formula, space group, functional, electron density-of-states effective mass [m₀], N_C (300 K) [per cm³], energy difference between the first and second conduction bands [eV], effective mass of holes [m₀], valence band DOS mass [m₀], 300 K effective density of valence-band states N_V [per cm³]
C26H20N2O2S4, P-1, r²SCAN+rVV10, 9.0, 6.8e+20, 1.26, 4.1, 5.9, 3.6e+20
ThAg2P2, P-3m1, r²SCAN, 4.2, 2.2e+20, 0.62, 0.53, 1.1, 3e+19